ferroelectric Pca2_1 HfO₂(001) film sandwiched between Ti-terminated TiN(111) electrodes under short-circuit conditions, 8 cation planes thick, rock-salt TiN strained to fit the film, abrupt single-domain model, polarization counted from cubic fluorite, with 1 O added for each outermost cation at its top interface, polarized toward the top interface, at the interface that the polarization points toward; r2SCAN+rVV10 (remark: not checked against measurements); 2D density of O(film)···Ti(electrode) close contacts: 30.6 per nm²; min. contact length (film O to electrode Ti): 1.95 Å; avg. contact length, film O to electrode Ti: 2.14 Å; 2D density of Hf(film)···Ti(electrode) close contacts: 26.7 per nm²; min. contact length (film Hf to electrode Ti): 2.87 Å; avg. contact length, film Hf to electrode Ti: 3.42 Å